{"compound": "2×1-reconstructed Si0.5Ge0.5(100) with one H on each dimer atom, modified by H-to-Cl replacement at 1.6 per nm²", "system": "recoil ejection of Cl from the surface, outward normal impulse on an outermost chlorine atom bound to 1 surface silicon atom, recoil energy 4.993 eV, one trajectory in a 1.22 nm² simulation cell at 0 K", "method": "r2SCAN molecular dynamics", "perpendicular kinetic energy E⊥ of Cl at 10.19 fs [eV]": 4.09, "perpendicular kinetic energy E⊥ of Cl at 22.5 fs [eV]": 2.80, "perpendicular kinetic energy E⊥ of Cl at 35.7 fs [eV]": 1.87, "perpendicular kinetic energy E⊥ of Cl at 53.3 fs [eV]": 1.12, "perpendicular kinetic energy E⊥ of Cl at 77.5 fs [eV]": 0.74}
{"compound": "clean GaAs(110) surface after addition of 1.5 Cl/nm²", "system": "recoil ejection of Cl from the surface, outward normal impulse on an outermost chlorine atom bound to 1 surface gallium atom, recoil energy 4.538 eV, one trajectory in a 1.35 nm² simulation cell at 0 K", "method": "r2SCAN molecular dynamics", "perpendicular kinetic energy E⊥ of Cl at 10.45 fs [eV]": 3.90, "perpendicular kinetic energy E⊥ of Cl at 22.91 fs [eV]": 2.84, "perpendicular kinetic energy E⊥ of Cl at 37.57 fs [eV]": 1.96, "perpendicular kinetic energy E⊥ of Cl at 55.09 fs [eV]": 1.30, "perpendicular kinetic energy E⊥ of Cl at 72.19 fs [eV]": 0.98, "perpendicular kinetic energy E⊥ of Cl at 99.52 fs [eV]": 0.71}